According to PBE, NaLiH4O2Cl2 [Cmcm] has a mean bond length at the Na site for 2-fold coordination of 2.407 angstrom.